Calculated properties

BaPbNb2O6 (space group P4/mmm), neutral O vacancy (2-fold site), 40-atom cell, from the pure elements; PBE (remark: doubtful: it includes the strain energy of another functional's geometry); E_f 4.27 eV
In2Ga2P3As (space group Pmm2, #25), V_As^{0} defect, 32-atom cell, from the pure elements; PBEsol; E_f 2.44 eV